Computed values

Formula, Space group, Case, Functional, Remark, Result
wurtzite AlN, -, "interstitial N, total magnetic moment 1 μB for q = 0 and 0 μB for q = -1", DD-r²SCAN, such values missed their lab check, structural relaxation energy of the q = 0 state from the atomic positions of the q = -1 state 1.37 eV; dimensionless Huang–Rhys coupling constant S for the defect relaxing in charge state 0 from its charge -1 geometry 31; effective phonon frequency ħΩ for charge state 0 in the 0/-1 configuration coordinate diagram 40 meV; structural relaxation energy of the q = -1 state from the atomic positions of the q = 0 state 1.33 eV; dimensionless Huang–Rhys coupling constant S for the defect relaxing in charge state -1 from its charge 0 geometry 20; effective phonon frequency ħΩ for charge state -1 in the 0/-1 configuration coordinate diagram 63 meV
monoclinic HfO2, "P21/c, monoclinic", "Ba–Nb complex (Ba_Hf–Nb_Hf), charge 0, spin 1/2, about C1 symmetry, nucleus: Ba with 8 O at 2.41 to 3.27 Å, part of the defect, 4.42 Å from the atom with the most spin", PBEsol on HSE06 geometries, this charge is never the stable one, ¹³⁷Ba quadrupole coupling constant C_Q -113 MHz; Voronoi atomic spin population ρ 0.027 electrons
amorphous SiO2 with 4.1 OH per nm², -, "band of the antisymmetric deformation of CH3 bonded to O (4 modes per cell) at the reacting site after the step O-H* + O-Hf(OMe)3* → (O)2Hf(OMe)2* + MeOH (earlier: Hf(OMe)4 monomer binds at O-H and loses OMe as MeOH), 1.5 nm² cell", DFT-PBEsol, "not checked against measurements; one small patch, and a learned potential made the glass; the product may have lower forms; rough, from few k-points", in-plane infrared intensity I_x + I_y per cell 15 km/mol
4H-SiC, -, "Sc–vacancy complex (Sc_Si–V_C), 4H host, C-sublattice h site and Si-sublattice k site, 0 charge state, spin-1/2, near-Cs symmetry", DD-PBE0 on HSE06 geometries, -, total spin population on the C atoms 0.25 electrons; total spin population on the Sc atoms 0.16 electrons; total spin population on the Si atoms 0.59 electrons
α-Al2O3(0001) hydroxylated to 15.3 bridging OH/nm², -, "reaction O-H* + In(acac)3 → O-In(acac)2* + Hacac (first ligand exchange), slab area 1.37 nm² per cell", r²SCAN+rVV10, this method missed its lab check on barriers; a higher saddle may lie on the way; crowded by its periodic images, E_act (adsorbed reactants → TS) 1.32 eV; E_TS relative to the separated reactants -0.61 eV; transition-state energy relative to the adsorbed products 0.28 eV
single Pd atom adsorbed on Ru(10-10), -, -, r²SCAN+rVV10, this method missed its lab check on barriers; the slab's magnetism may be an artefact, "adatom migration barrier for hopping in the most favorable direction 0.339 eV; ΔE_hop, second easiest direction 1.196 eV"
bare Mo(110) surface, -, "band of the skeletal bend at CH bonded to two C and three Mo (mixed with the symmetric Mo-C stretch of CH bonded to two C and three Mo; the 4th highest in wavenumber of 5 such; one mode per cell) at the reacting site after the step Pt(MeCp)Me3 → Pt(MeCp)Me2* + Me*, supercell cross-section 1.1 nm²", r²SCAN+rVV10, "other bonds also changed, which the equation doesn't show; the product may have lower forms", band composition (share of the assigned motion) 22 %
N diffusion along the coincidence interface of Ru(0001) with Ti(0001), -, "16:13 surface unit cells, twist angle 13.9°, in-plane strain in Ti of 2.2% and 2.2%", DFT-PBEsol, the same calculation in r2SCAN missed its lab check; an idealized interface; the defect probably lies lower away from the interface, segregation energy referenced to the solute's lowest-energy site in bulk Ru (negative values favor segregation) -3.71 eV
bixbyite In2O3, "Ia-3, cubic", "Ti–O complex (Ti_In–O_i), charge +2, C1 symmetry, local vibrational mode: the only one found about its light atoms, mainly a stretch of O-O", DFT (r2SCAN), "its lab check passed, but had no case like this; further local modes may be missing", ν_harm 1064 1/cm; harmonic vibrational frequency with ¹⁸O substituted for ¹⁶O at the defect O atom 1034 1/cm; localized-mode frequency in the harmonic approximation with an O at 1.34 Å from the defect's O labeled as ¹⁸O rather than ¹⁶O 1035 1/cm
"fluorinated wurtzite ZnO(0001), with 5.6 bridging F per nm²", -, "band of the symmetric Zn-F stretch of F bonded to three Zn (6 modes per cell), supercell cross-section 1.1 nm²", r²SCAN+rVV10, the slab has an unscreened polarization field, mean internuclear distance r of the bonds taking part in the stretch 2.105 Å; longitudinal interatomic force constant (Cartesian IFC) of the bond 2.3 eV/Å²
"adsorbed Si2H6 on tetragonal MoSi2(112) (Si termination, 16.9 F/nm² preadsorbed)", -, cell cross-section 1.24 nm^2, optB88-vdW//rev-vdW-DF2, the same calculation in rev-vdW-DF2 missed its lab check on clean surfaces; the surface itself rearranges; the layer has a lower arrangement that the search missed; may include a further rebuilding of the surface, "E_ads (negative if bound) -0.43 eV; change in adsorbate binding energy from the clean surface (positive = weakened, negative = strengthened) 0.03 eV"
"(Sr, Hf)-codoped w-GaN with Sr on 8.33% and Hf on 8.33% of cation sites", -, "σ = 0, Ga40Sr4Hf4N48 SQS (one configuration), homogeneous P reversal, wurtzite → h-BN-like → inverted wurtzite", HSE06 on r²SCAN+rVV10 geometries, not checked against measurements, polarisation switching barrier 387.2 meV per formula unit